First-principles data

The (010) surface plane of CoTe2 (cobalt ditelluride) in Pnnm (18.6 Å slab) was studied in r²SCAN (remark: doubtful: it includes the strain energy of another functional's geometry), where its specific surface energy equals 0.2 J/m^2.

Within PET-OMat-S (machine-learned potential), the (11-20) surface of Hf2CN in R-3m (8.0 Å film) is found to have a specific surface energy of 2.9 J/m^2.

The (110) surface plane of CaV2O6 (calcium metavanadate) in C2/m (10.4 Å slab) was studied in PBE, where its specific surface energy equals 0.4 J/m^2.

Within MACE-MPA-0 (machine-learned potential), the (11-20) surface plane of C3Si5 in R3m (4.8 Å slab) is found to have a specific surface energy of 1.3 J/m^2.